Computed values

r2SCAN meta-GGA run on PtPdSi2 (Pmn2_1, #31), biaxially strained by +3% in the (001) plane finished: longest distance from Pd to its first shell of neighbours = 2.959 Å, strain normal to the (001) plane = -2.785 %
SevenNet-0 (machine-learned potential) run on InLiF2 (P4/mmm, #123) finished: elastic constant C44 = 2.09 GPa, Poisson's ratio (Hill average) = 0.443
PET-OMAD-S (machine-learned potential) run on InAlN2 (P3m1), +1% biaxial strain in the (0001) plane, other dimensions held finished: energy relative to the unstrained cell = 3.004 meV/atom, mean in-plane stress, positive in tension = 3.618 GPa
MACE-MPA-0 (machine-learned potential) run on NbCoTe2, sheet, -1% biaxial strain in its plane finished: energy relative to the unstrained cell = 2.400 meV/atom, mean in-plane stress, positive in tension = -1.258 N/m
DFT (PBEsol) run on chalcopyrite InCuSe2 (I-42d, #122), biaxially strained by +1% in the (001) plane finished: energy relative to the unstrained cell = 0.844 meV/atom, mean in-plane stress, positive in tension = 0.601 GPa
r2SCAN meta-GGA run on AlYN2 (Pm, #6) finished: calculated band gap = 1.4 eV
DFT (PBEsol) run on FePrS3 (Pm-3m, #221) finished: density of states within about 0.2 eV of the Fermi level = 2.624 states/eV per atom, spin polarisation near the Fermi level = 48.53 %, largest spin moment on one atom = 2.227 μB
r2SCAN meta-GGA run on MoHfN2 (P-3m1, #164), biaxially strained by -0.8% in the (10-10) plane (remark: doubtful: the k-mesh, or the interpolation on it, may be too coarse) finished: density of states within about 0.2 eV of the Fermi level = 0.277 states/eV per atom, mean Fermi velocity = 3.634 10⁵ m/s
HSE06 hybrid DFT run on SiGe5P8 (Pm) finished: calculated band gap = 0.2 eV
DFT (PBEsol) run on ordered In0.5Al0.5P (P-4m2, #115), biaxially strained by -1.5% in the (001) plane finished: lowest optical phonon at the zone centre (negative if imaginary) = 92.53 cm⁻¹, mean electronic relative permittivity = 9.493
SevenNet-l3i5 (machine-learned potential) run on Ge2Ga2O5 (P-3m1) (remark: doubtful: it includes the strain energy of another functional's geometry) finished: energy of formation = -1.1 eV per atom
DFT (PBE) run on VTa3S10 (Pmm2, #25), pressure: 4 GPa finished: density of states within about 0.4 eV of the Fermi level = 0.440 states/eV per atom
mBJ run on TaNa3O8 (I-42m, #121) (remark: doubtful) finished: hole mass (harmonic mean over directions) = 7.672 m_e
PBE+D3(BJ) run on ordered MoSe1.5Te0.5 (P3m1, #156), biaxially strained by -1% in the (0001) plane finished: energy relative to the unstrained cell = 2.854 meV/atom, mean in-plane stress, positive in tension = -2.120 GPa
r2SCAN meta-GGA run on AgNO3 (R-3c) (remark: doubtful) finished: mean electron mass = 3.21 electron masses
LDA+SOC run on MoTaSe4 (P-6m2, #187), biaxially strained by -2.25% in the (0001) plane finished: density of states within about 0.2 eV of the Fermi level = 0.422 states/eV per atom
HSE06 hybrid DFT run on Zn4PbSeTe4 (R3m, #160) finished: calculated band gap = 1.0 eV
DFT (PBEsol) run on Ti3TaSi2Ge2 (Pmmm, #47) (remark: doubtful: the average over energy may be far from the value at the Fermi level itself, and can even change the other way) finished: density of states within about 0.2 eV of the Fermi level = 0.631 states/eV per atom
HSEsol run on Pb4Te3Se, sheet (remark: doubtful) finished: electron affinity = 3.4 eV
DFT (PBE) run on ZrN (P6_3/mmc, #194), uniaxial [1-100] strain of -2% finished: mean transverse strain = 0.455 %
DFT (PBEsol) run on Sn4Cu3Au (P2/m, #10), uniaxial [100] strain of +1.5% (remark: doubtful: the k-mesh, or the interpolation on it, may be too coarse) finished: density of states within about 0.2 eV of the Fermi level = 0.331 states/eV per atom
r2SCAN meta-GGA run on Sc3LaO6 (P3m1, #156) (remark: doubtful: it includes the strain energy of another functional's geometry) finished: energy of formation = -3.7 eV per atom
PET-OMAD-S (machine-learned potential) run on GaPb2SbO6 (P4/mmm, #123), biaxially strained by -1% in the (100) plane finished: energy relative to the unstrained cell = 2.380 meV/atom, mean in-plane stress, positive in tension = -3.105 GPa
r2SCAN+rVV10 run on VReS2Te2 (P-6m2) finished: density of states within about 0.2 eV of the Fermi level = 0.519 states/eV per atom